LaSbAs2O8 (space group I-4) / PBEsol / harmonic mean of the directional hole effective masses: 1.016 m_e / highest Γ-point phonon frequency of the simulation cell: 781.8 cm^-1
TiSi3C4 (space group R3m) / PBEsol / harmonic mean of the directional hole effective masses: 0.731 m_e / G_VRH: 86.21 GPa / modulus of elasticity (Hill average): 226.8 GPa / second-order elastic constant C11: 413.0 GPa / second-order elastic constant C12: 113.4 GPa
SiGe3S4Se4 (space group P1) / PBEsol (remark: doubtful) / harmonic mean of the directional hole effective masses: 0.738 m_e
Ba2MgTe2F2 (space group P-4m2) / HLE17 (remark: doubtful) / harmonic mean of the directional hole effective masses: 1.484 m_e
potassium thallium oxide KTlO2 (space group P-3m1) / MGGAC / harmonic mean of the directional hole effective masses: 1.243 m_e
SrSiP2 (space group I-42d) / HISS / harmonic mean of the directional hole effective masses: 0.406 m_e / G_VRH: 29.57 GPa / modulus of elasticity (Hill average): 76.70 GPa / second-order elastic constant C11: 155.1 GPa / second-order elastic constant C12: 55.78 GPa / second-order elastic constant C13: 40.09 GPa
SrNiSeO6 (space group P312) / LDA / harmonic mean of the directional hole effective masses: 2.695 m_e / G_VRH: 61.15 GPa / modulus of elasticity (Hill average): 158.5 GPa / second-order elastic constant C11: 266.1 GPa / second-order elastic constant C12: 111.7 GPa
potassium magnesium cadmium phosphide K2MgCdP2 (space group P-4m2) / PBEsol (remark: doubtful) / harmonic mean of the directional hole effective masses: 0.567 m_e
HgZn3SSe3 (space group Cm) / PBEsol / harmonic mean of the directional hole effective masses: 0.166 m_e / G_VRH: 25.04 GPa / modulus of elasticity (Hill average): 66.43 GPa / Hill-averaged Poisson ratio: 0.327 / polycrystalline P-wave velocity: 4.018 km/s
Lu2VAsO8 (space group I-4m2) / LDA+U (remark: doubtful) / harmonic mean of the directional hole effective masses: 6.515 m_e
barium magnesium selenide BaMgSe2 (space group Cmcm) / LDA / harmonic mean of the directional hole effective masses: 0.478 m_e
InAlBP3 (space group P3m1) / MS2 / harmonic mean of the directional hole effective masses: 0.308 m_e
cadmium manganese titanium oxide CdMn2TiO6 (space group R3) / N12-SX (remark: doubtful) / harmonic mean of the directional hole effective masses: 1.525 m_e
Li2CdSiSe2Te2 (space group C2) / r2SCAN / harmonic mean of the directional hole effective masses: 1.181 m_e
LuSc3S3O4 (space group Amm2) / PBEsol / harmonic mean of the directional hole effective masses: 0.665 m_e / highest Γ-point phonon frequency of the simulation cell: 598.1 cm^-1
rubidium lutetium telluride RbLuTe2 (space group R-3m) / PBEsol / harmonic mean of the directional hole effective masses: 0.285 m_e / G_VRH: 18.89 GPa / modulus of elasticity (Hill average): 47.11 GPa / second-order elastic constant C11: 58.11 GPa / second-order elastic constant C12: 15.62 GPa